Computed values

Q: What does r²SCAN+rVV10 give for a bromine dopant on a selenium site in ordered Mg0.5Zn0.5Se (space group P-4m2, no. 115) (an ordered alloy)?
A: The Q_Bader(Br), q = +1 is -0.79 e.